SiH₂N(C(CH₃)(NCH(CH₃)₂))(CH(CH₃)₂) adsorbed on the mixed Co/Si termination of CoSi(100) by r2SCAN+rVV10//rev-vdW-DF2 (remark: the same calculation in rev-vdW-DF2 missed its lab check; the slab's lower magnetic state isn't used) -> E_form using CH₄, NH₃, SiH₄ and H₂ gases as references 4.69 eV
NH adsorbed on Si-terminated CoSi2(111) by r2SCAN+rVV10//rev-vdW-DF2 (remark: the same calculation in rev-vdW-DF2 missed its lab check) -> formation energy with NH₃(g) and H₂(g) as reference states 0.42 eV
NH2 adsorbed on Ni-terminated δ-Ni2Si(100) (axes b < a < c) by RPBE//rev-vdW-DF2 (remark: the same calculation in rev-vdW-DF2 missed its lab check) -> formation energy with NH₃(g) and H₂(g) as reference states -0.32 eV
CCHCHCHCH ring adsorbed on Ir(111) by RPBE//rev-vdW-DF2 (remark: the same calculation in rev-vdW-DF2 missed its lab check) -> formation energy with CH₄(g) and H₂(g) as reference states 6.67 eV
CH₃N on the Hf/N-terminated (100) surface of HfN by optB88-vdW//rev-vdW-DF2 (remark: the same calculation in rev-vdW-DF2 missed its lab check; the program warned about an electronic state) -> ΔEf (vs. CH₄(g), NH₃(g), H₂(g)) 0.45 eV
O vacancy near the interface of monoclinic-phase HfO₂(001) on an amorphous SiO₂ layer, 0.6 Å into the amorphous SiO2 from interface 2, at a site bonded to 1 Hf + 1 Si, Fermi level at the VBM of monoclinic HfO2, against O2 molecules by HSE (remark: one site in one model; not checked against measurements) -> formation energy (q = +1) 2.39 eV, formation energy (q = 0) 5.49 eV, formation energy (q = -1) 10.77 eV, formation energy (q = -2) 16.58 eV
Cl_i in a-In-Ga-O (In:Ga = 2:1), site where it sits as a chloride ion in charge state -1, Cl bonded to two In atoms at 2.51 and 2.53 Å, EF at the CBM, relative to ½Cl₂ by r²SCAN (remark: a learned potential made the glass; not checked against measurements; one site in one model) -> defect formation energy, q = -1 0.12 eV
fluorine incorporated in place of oxygen in an amorphous oxide of In, Ga and Zn in the atomic ratio 1:1:2, O site with d(O–Ga) = 1.83 Å and d(O–Zn) = 1.95, 1.97, 2.05 Å in the defect-free cell, εF at CBM, μ = ½E(F₂) and ½E(O₂) by r²SCAN (remark: a learned potential made the glass; not checked against measurements; one site in one model) -> defect formation energy, q = +1 -0.60 eV, defect formation energy, q = -1 1.10 eV
an O vacancy near the interface of amorphous Al2O3 on amorphous SiO2, 5.9 Å into the amorphous SiO2 from interface 1, at a site bonded to 2 Si, Fermi level at the VBM of amorphous Al2O3, against O2 molecules by HSE (remark: one site in one model; not converged with the cell's size; not checked against measurements) -> formation energy (q = +2) 1.55 eV, formation energy (q = +1) 3.91 eV, formation energy (q = -1) 11.88 eV, formation energy (q = -2) 17.96 eV
SiIN(CH3)2 adsorbed on Si-terminated C49-TiSi2(021) (axes a < c < b) by optB88-vdW//rev-vdW-DF2 (remark: the same calculation in rev-vdW-DF2 missed its lab check) -> ΔEf (references: CH₄(g), NH₃(g), SiH₄(g), HI(g), H₂(g)) -0.51 eV
incoming H atom adsorbed on Rh(111) with 12.7 H per nm² already on the surface, surface cell area 1.57 nm² by RPBE//rev-vdW-DF2 (remark: the same calculation in rev-vdW-DF2 missed its lab check on clean surfaces) -> formation energy referenced to gas-phase H₂ -0.31 eV
atomic Al adsorbed on Al/Sc-terminated Al3Sc(111) precovered with 13.8 Al per nm², 1.16 nm² cell by optB88-vdW//rev-vdW-DF2 (remark: the same calculation in rev-vdW-DF2 missed its lab check on clean surfaces) -> E_form relative to bulk Al 0.21 eV, adsorption energy difference from the bare surface (positive if weaker) 0.23 eV